{"compound": "CaAl2Se2S2", "space_group": "P-4", "method": "HSE06", "mean atomic volume [Å^3/atom]": 25}